bare m-HfO2(-111) surface, surface Hf atom (bonded to 5 O, and to Cl of the adsorbate; 0.7 Å below the adsorbate-free surface's top heavy atom) beside the adsorbed product of the step SiCl3* → SiCl2* + Cl* (earlier: Si2Cl6 dissociates at its bond to SiCl3; SiCl3 = trichlorosilyl), surface concentration Γ = 0.76 nm⁻²
functional: r2SCAN+rVV10
remark: the product may have lower forms
Hf-O bond length (min): 1.91 angstrom
d_max(Hf–O): 2.33 angstrom
Hf–Cl bond length to the adsorbate: 2.93 angstrom